DFT results

HSE06 predicts that ErAl3Ge3 (R-3) (remark: without scattering by electrons; metallic, and in good metals electrons carry most of the heat; the lattice part leaves out scattering by electrons, so may be too high) has a lattice thermal conductivity along a at 300 K by the Boltzmann equation in HSE06 of 4.62 W/(m K), a lattice thermal conductivity along b at 300 K by the Boltzmann equation in HSE06 of 4.62 W/(m K), a lattice thermal conductivity along c at 300 K by the Boltzmann equation in HSE06 of 3.92 W/(m K), a mean lattice thermal conductivity with one isotope of each element at 300 K by the Boltzmann equation in HSE06 of 4.46 W/(m K) and a lattice thermal conductivity in its best direction at 300 K by the Boltzmann equation in HSE06 of 4.62 W/(m K).

r2SCAN gives the (100) surface of HgZn2Te3 (Imm2) a surface energy of 0.25 J/m².

HSE06 predicts that defect chalcopyrite CdIn2Te4 has a computed band gap of 1.66 eV. Experiment gives it a band gap of 1.15 eV (indirect).

HSE06 predicts that K2LiNbSe4 (Fddd) has a computed least direct gap of 2.56 eV.

Boltzmann equation in r2SCAN predicts that CuIn2PS2 (I-4m2) has a share of the lattice thermal conductivity that is tunnelling between modes at 300 K by the Boltzmann equation in r2SCAN of 1.19 %, a ratio of the best direction's lattice thermal conductivity to the worst's at 300 K by the Boltzmann equation in r2SCAN of 1.32, a lattice thermal conductivity in its worst direction at 300 K by the Boltzmann equation in r2SCAN of 6.58 W/(m K), a mean width of the phonons, as a share of their frequency, in r2SCAN at 300 K of 1.9 % and a mean lattice thermal conductivity in r2SCAN at 300 K of 7.99 W/(m K).

r2SCAN predicts that a (10-11) slab of Ni4AlSi3 (R3) (no spin) has a surface energy of 1.28 J/m².

r2SCAN predicts that NiCoO3 (R-3) has a volume of 8.7 Å³ per atom.

r2SCAN gives Fe3GaSi2 (P6/mmm) a largest atomic moment of 2.02 μB, a magnetisation of 0.00 T, a size of the spin polarisation at Fermi level of 0.00 % and a lead of parallel spins over the best other order of -45 meV per magnetic atom.